Task: estimate the HSE06 on r2SCAN geometries result for a Ga atom (neighbours O at 1.83, 1.86 and 1.97 Å; nearest metal Zn at 2.68 Å; 1.58 Å from the defect) with the most spin in its sphere at an O vacancy (charge +1; the missing O was bonded to 1 Ga and 2 Zn; nearest metals Ga at 1.6 Å, Zn at 1.8 Å, Zn at 2.3 Å, Ga at 3.1 Å and Ga at 3.5 Å) in amorphous oxide of Ga and Zn in the atomic ratio 1:1 (remark: a learned potential made the glass; this form is never the stable one in HSE06).
Answer: l = 0 component of the spin population in the atom's PAW augmentation sphere 0.112 electrons, p-orbital spin population in the atom's PAW sphere 0.124 electrons and d component of the site-projected spin magnetisation (PAW sphere) 0.008 electrons